Q: What does SevenNet-l3i5+D3(BJ) (machine-learned potential) give for P_O in AlOCl (Pmmn, No. 59) (1 in 8) (remark: doubtful: it relaxed to a cell whose proportions differ from the given one's by over 8%)?
A: The substitutional energy is 7.8 eV.

Q: What does PBEsol give for B_Si (site 2 of 4) in Si (P-1, No. 2) (1 in 32) (remark: doubtful: it includes the strain energy of another functional's geometry)?
A: The substitutional energy is 1.0 eV.

Task: estimate the PET-MAD-S 1.6 (machine-learned potential) result for Hf_Y in YB6 (Pm-3m, No. 221) (1 in 8).
Answer: substitutional energy 4.1 eV

Task: estimate the PET-OMAD-S (machine-learned potential) result for Br_Se (next to 3 Ti) in TiSnSe4 (P-3m1, No. 164) (1 in 16) (remark: doubtful: it includes the strain energy of another functional's geometry).
Answer: substitutional energy -0.6 eV

Task: estimate the r2SCAN result for Mg_In in InGaAl2N4 (P-42m, No. 111) (1 in 4) (remark: doubtful: it includes the strain energy of another functional's geometry).
Answer: substitutional energy -0.1 eV

Q: What does BLYP give for Mg_Li in hexagonal close-packed Li (1 in 48)?
A: The substitutional energy is -0.2 eV.

Q: What does r2SCAN give for Mg substituting for Ga in Ag2Ga2TeSe3 (Fmm2) (1 in 8)?
A: The substitutional energy is -1.0 eV.

Q: What does PBE give for Sn_Al in C11b Cr2Al (I4/mmm, No. 139) (1 in 9)?
A: The substitutional energy is 1.1 eV.

Task: estimate the r2SCAN+SOC result for Pb_Zr (site 1 of 2) in Zr3TiN4 (P4/mmm, No. 123) (under +0.75% of biaxial strain in the (001) plane, 1 in 12) (remark: doubtful: it includes the strain energy of another functional's geometry).
Answer: substitutional energy 7.4 eV

Q: What does LDA give for Sn substituting for Al in GaAlAs2 (P3m1) (under -0.8% of biaxial strain in the (0001) plane, 1 in 9) (remark: doubtful: it includes the strain energy of another functional's geometry)?
A: The substitutional energy is 1.7 eV.

Task: estimate the r2SCAN+SOC result for Al substituting for C (site 1 of 3) in C3GeSi6 (Cm) (1 in 9) (remark: doubtful: it includes the strain energy of another functional's geometry).
Answer: substitutional energy 0.9 eV

Task: estimate the MACE-MPA-0 (machine-learned potential) result for In_Sn in stannite-type Cu2CdSnSe4 (1 in 4).
Answer: substitutional energy -0.4 eV